At the WC level, a two-dimensional (2D) nanosheet of Sb3ScTe6 (remark: doubtful: it includes the strain energy of another functional's geometry) shows an energy of mixing from Sc2Te3 and Sb2Te3 as such sheets of -2.288 meV/atom.